We ran MACE-MPA-0 (machine-learned potential) on the Al_Pd^{×} defect in trigonal PdNiAl3 intermetallic (P3m1, No. 156) (30-atom cell, from the pure elements) and found that its formation energy is 1.91 eV.
We ran PBEsol on the S_i^{×} defect in monoclinic hafnium zirconium tin sulfide HfZr2SnS8 (C2/m, No. 12) (24-atom cell, from the pure elements) (remark: doubtful: it includes the strain energy of another functional's geometry) and found that its formation energy is 0.07 eV.
We ran SevenNet-l3i5+D3(BJ) (machine-learned potential) on the O_i^{×} defect in rhombohedral B6P (boron subphosphide) (R-3m, No. 166) (28-atom cell, P-rich) and found that its formation energy is -1.74 eV.
When the Ni_i^{×} defect in cubic Ni (nickel) (Fm-3m, No. 225) (27-atom cell, from the pure elements) is calculated with PBEsol (remark: doubtful), the formation energy is 6.07 eV.
When a neutral O vacancy (site 2 of 4) in HfZrTi2O8 (P2) (24-atom cell, from the pure elements) is calculated with r2SCAN, the formation energy is 6.27 eV.
We ran PET-OMat-S (machine-learned potential) on the Nb_Ta^{×} defect (3-fold site) in hexagonal tantalum niobium nitride Ta2NbN3 (P-6, No. 174) (36-atom cell, from the pure elements) and found that its formation energy is 0.14 eV.
When a neutral Ni vacancy in Co3NiSi4 (R3) (32-atom cell, from the pure elements) is calculated with PBEsol, the formation energy is 1.28 eV.
When the V_Al^{×} defect in rhombohedral indium aluminum nitride InAlN2 (R3m, No. 160) (28-atom cell, from the pure elements) is calculated with r2SCAN (remark: doubtful: it includes the strain energy of another functional's geometry), the formation energy is 8.45 eV.